DFT results

Task: estimate the r²SCAN result for Co4 Ni1 Pt5 (space group P4/mmm).
Answer: DOS near EF (about ±0.2 eV) 0.845 states/eV per atom, spin polarisation in the vicinity of the Fermi level -64.13 % and largest local magnetic moment (spin contribution) 2.182 Bohr magnetons

Task: estimate the HSE06 result for Ca1 Hg2 Mg1 S7 Zn3 (space group Cm).
Answer: E_f -0.95 eV per atom

Task: estimate the HSE06 result for InGa3PSb3 (space group P1).
Answer: calculated electronic band gap 0.00 eV

Q: What does r²SCAN+SOC give for the (0001) facet of CrSi2-type niobium digermanide (13.5 Å thick film)?
A: The DOS near EF (about ±0.2 eV) is 0.639 states/eV per atom.

Task: estimate the GGA-PBEsol result for V substituting for Hf in Hf3ZrC2 (space group R-3m) (1 in 12).
Answer: DOS near EF (about ±0.4 eV) 0.546 states/eV per atom

Task: estimate the HSEsol result for Cl3 Cr1 Rb1 (space group C2/c) (remark: not the ground state).
Answer: net magnetic moment μ 0.80 μB/atom

Q: What does WC give for Ba4 O1 S3 (space group P-43m) (remark: doubtful: it includes the strain energy of another functional's geometry)?
A: The E_f is -1.99 eV per atom.

Q: What does CAM-B3LYP give for Hf1 O8 Sr4 Ti1 (space group Cmmm)?
A: The calculated electronic band gap is 7.32 eV.

Q: What does HSE06 give for a neutral vacancy on the Rb sublattice (VRb) in Ag1 Au1 H6 Rb2 (space group I4/mmm) (periodic cell with 40 atoms)?
A: The calculated width of the largest electronic gap close to EF is 2.777 eV and the calculated energy of the lowest unoccupied state relative to the highest occupied state is 0.000 eV.

Task: estimate the PBEsol+DMFT result for a neutral vacancy on the As sublattice (VAs) (site 3 of 3) in As4 La2 Mn1 Pt3 (space group P-4m2) (periodic cell with 30 atoms) (remark: not the ground state).
Answer: largest lasting magnetic moment of any d shell in the paramagnetic regime 3.805 Bohr magnetons and largest instantaneous d-shell magnetic moment 3.909 Bohr magnetons

Task: estimate the r²SCAN result for the (110) surface of BaRu2O8 (space group C2/m) (4.7 Å film).
Answer: net magnetic moment μ 0.18 μB/atom

Task: estimate the r²SCAN result for Ir substituting for Ru in WRuNi2 (space group P4/mmm) (1 in 8).
Answer: DOS near EF (about ±0.4 eV) 0.731 states/eV per atom